Calculated properties

## chalcopyrite copper gallium telluride, +2% uniaxial strain parallel to [100]
PET-OMat-S (machine-learned potential) results
energy relative to the unstrained cell: 1.472 meV/atom
uniaxial stress, positive in tension: 0.847 GPa

## ordered Mg₀.₇₅Zn₀.₂₅O [P3m1], +1.5% isotropic strain within the (0001) plane
mBEEF results
energy relative to the unstrained cell: 4.327 meV/atom
mean in-plane stress, positive in tension: 3.627 GPa

## Ca2Au2AsP [P3m1], +3.6% shear strain between [0001] and [11-20]
PET-MAD-S 1.6 (machine-learned potential) results
remark: doubtful
energy relative to the unstrained cell: 2.236 meV/atom
shear stress: 0.930 GPa

## Ba₃SrNb₂O₉ [P3̄m1], -2.4% isotropic strain within the (0001) plane
LDA results
energy relative to the unstrained cell: 11.19 meV/atom
mean in-plane stress, positive in tension: -5.158 GPa

## CdSnO₃ (cadmium metastannate) [P2₁/m], [010] axis strained by -2.25%, remaining dimensions unchanged
r²SCAN results
energy relative to the unstrained cell: 5.255 meV/atom
uniaxial stress, positive in tension: -5.094 GPa

## ordered Cd₀.₅Zn₀.₅Se₀.₇₅Te₀.₂₅ [Pm], [001]–[010] shear strain: +6.75%
PBEsol results
energy relative to the unstrained cell: 6.969 meV/atom
shear stress: 1.244 GPa

## ordered In₀.₈Ga₀.₂P [I4̄], -1.5% uniaxial strain parallel to [100]
MACE-MPA-0 (machine-learned potential) results
energy relative to the unstrained cell: 1.130 meV/atom
uniaxial stress, positive in tension: -0.944 GPa

## ordered MgSe₀.₂₅Te₀.₇₅ [I4̄2m], +0.8% isotropic strain within the (001) plane
r²SCAN results
energy relative to the unstrained cell: 0.496 meV/atom
mean in-plane stress, positive in tension: 0.310 GPa

## BaCaAg2As2 [P-3m1], +2% biaxial strain in the (11-20) plane, other dimensions held
LDA+SOC results
energy relative to the unstrained cell: 7.833 meV/atom
mean in-plane stress, positive in tension: 2.597 GPa

## La₂Pd₂O₅ [P4₂/m], [001]–[110] shear strain: +1.5%
CHGNet 0.3.0 (machine-learned potential) results
energy relative to the unstrained cell: 0.115 meV/atom
shear stress: 0.198 GPa

## MnNi₃Ga₂ [P3̄m1], +1.5% (0001) biaxial strain, out-of-plane dimension fixed
SevenNet-0 (machine-learned potential) results
energy relative to the unstrained cell: 5.726 meV/atom
mean in-plane stress, positive in tension: 4.781 GPa

## epsilon-InSe [P-6m2], -3% uniaxial strain along [0001], other dimensions held
rev-vdW-DF2 results
energy relative to the unstrained cell: 3.217 meV/atom
uniaxial stress, positive in tension: -1.202 GPa

## SrCa₂As₂ [P3̄m1], -1.2% isotropic strain within the (0001) plane
r2SCAN+D3(BJ)-ATM results
energy relative to the unstrained cell: 2.158 meV/atom
mean in-plane stress, positive in tension: -0.972 GPa

## Al3P2As [Imm2], +0.8% biaxial strain in the (001) plane
GFN1-xTB (tight binding) results
energy relative to the unstrained cell: 0.802 meV/atom
mean in-plane stress, positive in tension: 0.744 GPa

## MgBeZnSe₃ [P3m1], [11̄00]–[0001] shear strain: +3.6%
r²SCAN results
energy relative to the unstrained cell: 1.762 meV/atom
shear stress: 0.697 GPa

## GaSb [R-3m], +2% uniaxial strain along [0001]
PET-MAD-S 1.6 (machine-learned potential) results
energy relative to the unstrained cell: 3.047 meV/atom
uniaxial stress, positive in tension: 1.693 GPa

## Sc₂Se₃ (scandium(III) selenide) [Pnma], +4.5% isotropic strain within the (001) plane
AM05 results
energy relative to the unstrained cell: 32.33 meV/atom
mean in-plane stress, positive in tension: 5.213 GPa

## ordered Sn₀.₅Ge₂.₅N₄ [F4̄3m], +1.6% isotropic strain within the (001) plane
r²SCAN results
energy relative to the unstrained cell: 5.607 meV/atom
mean in-plane stress, positive in tension: 5.239 GPa

## Si₇C [Pmm2], -2.4% uniaxial strain parallel to [100]
PBEsol results
energy relative to the unstrained cell: 4.765 meV/atom
uniaxial stress, positive in tension: -3.742 GPa

## V₂Al [Cmcm], +2% isotropic strain within the (010) plane
PET-MAD-S 1.6 (machine-learned potential) results
energy relative to the unstrained cell: 4.690 meV/atom
mean in-plane stress, positive in tension: 2.749 GPa

## Mg₂Hg₄Se₅S [Cm], +1.5% isotropic strain within the (100) plane
r²SCAN results
energy relative to the unstrained cell: 2.656 meV/atom
mean in-plane stress, positive in tension: 1.028 GPa

## GaBP₂ [R3m], +2% isotropic strain within the (0001) plane
optPBE-vdW results
energy relative to the unstrained cell: 8.669 meV/atom
mean in-plane stress, positive in tension: 4.147 GPa

## Si₆GeC₅ [P31m], [11̄00]–[0001] shear strain: +1.5%
LDA results
energy relative to the unstrained cell: 0.999 meV/atom
shear stress: 1.866 GPa

## ScAuO₂ [R3̄m], +3% (0001) biaxial strain, out-of-plane dimension fixed
r²SCAN results
energy relative to the unstrained cell: 20.19 meV/atom
mean in-plane stress, positive in tension: 7.594 GPa